Compound  Space group  Theory  Result
tetragonal Ni<sub>8</sub>Mg  I4/mmm, #139  r²SCAN + spin-orbit coupling  magnetocrystalline anisotropy K -0.19 MJ/m³; magneto-crystalline anisotropy energy E<sub>MCA</sub> -0.015 meV per magnetic atom
tetragonal RuMn<sub>4</sub>Ti<sub>5</sub>  P4/mmm, #123  r²SCAN + spin-orbit coupling  magnetocrystalline anisotropy K -0.11 MJ/m³; magneto-crystalline anisotropy energy E<sub>MCA</sub> -0.024 meV per magnetic atom
MnSe5  P2/m  r²SCAN + spin-orbit coupling  magnetocrystalline anisotropy K 0.11 MJ/m³; magneto-crystalline anisotropy energy E<sub>MCA</sub> 0.093 meV per magnetic atom
monoclinic VHf<sub>2</sub>NaF<sub>11</sub>  C2/m, #12  r²SCAN + spin-orbit coupling  magnetocrystalline anisotropy K 0.036 MJ/m³; magneto-crystalline anisotropy energy E<sub>MCA</sub> 0.049 meV per magnetic atom
orthorhombic Rh<sub>3</sub>Fe<sub>2</sub>Si  Cmmm, #65  r²SCAN + spin-orbit coupling  magnetocrystalline anisotropy K 0.13 MJ/m³; magneto-crystalline anisotropy energy E<sub>MCA</sub> 0.032 meV per magnetic atom; anisotropy field 0.27 T; κ (magnetic hardness) 0.34; upper bound on (BH)_max 204 kJ/m³
rhombohedral TiCrS<sub>3</sub>  R-3, #148  r²SCAN + spin-orbit coupling  magnetocrystalline anisotropy K -0.023 MJ/m³; magneto-crystalline anisotropy energy E<sub>MCA</sub> -0.0063 meV per magnetic atom
Ti2Co4Al3  P-3m1  r²SCAN + spin-orbit coupling  magnetocrystalline anisotropy K -0.17 MJ/m³; magneto-crystalline anisotropy energy E<sub>MCA</sub> -0.030 meV per magnetic atom
Cr4Mn3  I4/mmm  r²SCAN + spin-orbit coupling  magnetocrystalline anisotropy K 0.027 MJ/m³; magneto-crystalline anisotropy energy E<sub>MCA</sub> 0.0023 meV per magnetic atom
MgMnNi2  P4/mmm  r²SCAN + spin-orbit coupling  magnetocrystalline anisotropy K -0.15 MJ/m³; magneto-crystalline anisotropy energy E<sub>MCA</sub> -0.016 meV per magnetic atom
tetragonal InPd<sub>6</sub>Fe  P4/mmm, #123  r²SCAN + spin-orbit coupling  magnetocrystalline anisotropy K -0.30 MJ/m³; magneto-crystalline anisotropy energy E<sub>MCA</sub> -0.23 meV per magnetic atom
FeNi4Zn  C2/m  r²SCAN + spin-orbit coupling  magnetocrystalline anisotropy K 0.26 MJ/m³; magneto-crystalline anisotropy energy E<sub>MCA</sub> 0.022 meV per magnetic atom; anisotropy field 0.76 T
monoclinic Ni<sub>5</sub>Fe  C2/m, #12  r²SCAN + spin-orbit coupling  magnetocrystalline anisotropy K 0.20 MJ/m³; magneto-crystalline anisotropy energy E<sub>MCA</sub> 0.013 meV per magnetic atom; anisotropy field 0.43 T; κ (magnetic hardness) 0.43; upper bound on (BH)_max 253 kJ/m³
Y₂MnF₈  C2/m  r²SCAN + spin-orbit coupling  magnetocrystalline anisotropy K 0.0061 MJ/m³; magneto-crystalline anisotropy energy E<sub>MCA</sub> 0.0050 meV per magnetic atom
GdYO2Te  I4mm  r²SCAN + spin-orbit coupling  magnetocrystalline anisotropy K 0.0037 MJ/m³; magneto-crystalline anisotropy energy E<sub>MCA</sub> 0.0022 meV per magnetic atom
ScMgRu4Ga2  P4/mmm  r²SCAN + spin-orbit coupling  magnetocrystalline anisotropy K -0.39 MJ/m³; magneto-crystalline anisotropy energy E<sub>MCA</sub> -0.071 meV per magnetic atom
orthorhombic CrBON  Pmc2<sub>1</sub>, #26  r²SCAN + spin-orbit coupling  magnetocrystalline anisotropy K 0.36 MJ/m³; magneto-crystalline anisotropy energy E<sub>MCA</sub> 0.075 meV per magnetic atom
Hf3Co2RhGa3  P-62m  r²SCAN + spin-orbit coupling  magnetocrystalline anisotropy K 0.16 MJ/m³; magneto-crystalline anisotropy energy E<sub>MCA</sub> 0.072 meV per magnetic atom
orthorhombic CuFe  Cmme, #67  r²SCAN + spin-orbit coupling  magnetocrystalline anisotropy K 0.16 MJ/m³; magneto-crystalline anisotropy energy E<sub>MCA</sub> 0.024 meV per magnetic atom
monoclinic Ni<sub>11</sub>YSi  C2/m, #12  r²SCAN + spin-orbit coupling  magnetocrystalline anisotropy K 0.077 MJ/m³; magneto-crystalline anisotropy energy E<sub>MCA</sub> 0.0074 meV per magnetic atom
rhombohedral PtNi<sub>8</sub>LaCa<sub>2</sub>  R-3m, #166  r²SCAN + spin-orbit coupling  magnetocrystalline anisotropy K 0.14 MJ/m³; magneto-crystalline anisotropy energy E<sub>MCA</sub> 0.020 meV per magnetic atom
tetragonal InNi<sub>4</sub>  I4/m, #87  r²SCAN + spin-orbit coupling  magnetocrystalline anisotropy K -0.076 MJ/m³; magneto-crystalline anisotropy energy E<sub>MCA</sub> -0.0073 meV per magnetic atom
monoclinic CrSr<sub>2</sub>F<sub>8</sub>  C2/m, #12  r²SCAN + spin-orbit coupling  magnetocrystalline anisotropy K 0.14 MJ/m³; magneto-crystalline anisotropy energy E<sub>MCA</sub> 0.14 meV per magnetic atom
tetragonal PtCoCaGe<sub>2</sub>  I-4m2, #119  r²SCAN + spin-orbit coupling  magnetocrystalline anisotropy K 0.66 MJ/m³; magneto-crystalline anisotropy energy E<sub>MCA</sub> 0.37 meV per magnetic atom
orthorhombic In<sub>4</sub>MnSr  Cmcm, #63  r²SCAN + spin-orbit coupling  magnetocrystalline anisotropy K 0.047 MJ/m³; magneto-crystalline anisotropy energy E<sub>MCA</sub> 0.045 meV per magnetic atom